Simulation summary

A neutral vacant In site in a sheet of InNbO3 (supercell of 30 atoms) was studied in GGA-PBEsol (remark: doubtful), where its conduction band minimum below the vacuum level equals 4.82 eV.
Within HSE, a (11-20)-oriented Mg2CdZnSe4 surface (space group P3m1, no. 156) (6.3 Å slab) is found to have a conduction band minimum below the vacuum level of 3.29 eV.